Within DFT (r2SCAN), the tetragonal Th<sub>2</sub>AlH<sub>4</sub> (110) surface (space group I4/mcm) (terminated by a half layer of H over Th<sub>2</sub>H<sub>4</sub>) is found to have a work function of 3.1 eV.

the rhombohedral Sr<sub>3</sub>GaRhO<sub>6</sub> (01-12) surface (space group R-3c) (terminated by a half layer of SrGa over O) was studied in DFT (r2SCAN), where its work function equals 3.5 eV.

Within DFT (r2SCAN), the tetragonal Mn<sub>3</sub>Pt (100) surface (space group P-4m2) (terminated by 2 Mn over MnPt) is found to have a work function of 4.0 eV.

the hexagonal SrHgSn (10-12) surface (space group P6<sub>3</sub>mc) (terminated by a half layer of Hg over Sn) was studied in DFT (r2SCAN), where its work function equals 3.8 eV.

Within DFT (r2SCAN), the monoclinic CuGeSiP<sub>3</sub> (001) surface (space group Cm) (terminated by P over Si) is found to have a work function of 5.9 eV.

The (010) surface of Sc7AsS5 (space group Cmcm) (ending in 2 Sc over 2 S) was studied in DFT (r2SCAN), where its work function equals 3.8 eV.

Within DFT (r2SCAN), the (0001) surface of PtGaO2 (space group R-3m) (ending in O over Ga) is found to have a work function of 8.7 eV.

Within DFT (r2SCAN), the tetragonal V<sub>2</sub>Pd<sub>3</sub> (101) surface (space group I4/mmm) (terminated by a half layer of Pd over Pd and V) is found to have a work function of 4.2 eV.